We ran r²SCAN on Lu3YO6 (P3m1) (on the lattice of La3YO6) and found that its mean distance to the nearest neighbour is 2.356 Å and its mean distance from the Lu site to its first shell of neighbours is 2.462 Å.
When tetragonal TaGe2 (I4/mmm, #139) (lattice fixed to that of MoGe2) is calculated with r²SCAN, the mean distance to the nearest neighbour is 2.705 Å and the mean distance from the Ta site to its 10 nearest neighbours is 2.716 Å.
We ran r²SCAN on tetragonal Co2HfGa (P4/mmm, #123) ((001) biaxial strain, ε∥ = +3%, ε⊥ = 0) and found that its mean distance to the nearest neighbour is 2.651 Å, its shortest distance from Ga to its first shell of neighbours is 2.651 Å and its longest distance from Ga to its first shell of neighbours is 2.935 Å.
We ran GGA-PBEsol on Na2PtO2 (P-3m1) (on the lattice of Na2NiO2) and found that its mean distance to the nearest neighbour is 2.197 Å and its mean distance from the Pt site to its 6 nearest neighbours is 2.116 Å.
We ran r²SCAN on ScAuO2 (R-3m) (+3% biaxial strain in the (0001) plane, other dimensions held) and found that its mean distance to the nearest neighbour is 2.089 Å, its shortest distance from Au to its first shell of neighbours is 2.063 Å and its longest distance from Au to its first shell of neighbours is 2.063 Å.
We ran HSE on monoclinic HfSn2PtS8 (C2/m, #12) ((100) biaxial strain, ε∥ = +3%, ε⊥ = 0) and found that its mean distance to the nearest neighbour is 2.468 Å, its shortest distance from Sn to its first shell of neighbours is 2.567 Å and its longest distance from Sn to its first shell of neighbours is 2.620 Å.
When rhombohedral Mo2CGe (R3m, #160) (lattice fixed to that of V2CGe) is calculated with r²SCAN, the mean distance to the nearest neighbour is 2.194 Å and the mean distance from the Mo site to its 3 nearest neighbours is 2.073 Å.
When gurimite (Ba3V2O8) (uniaxial ε_[1-100] = +1.5%, ε⊥ = 0) is calculated with r²SCAN, the mean distance to the nearest neighbour is 1.931 Å, the shortest distance from Ba to its first shell of neighbours is 2.615 Å and the longest distance from Ba to its first shell of neighbours is 2.996 Å.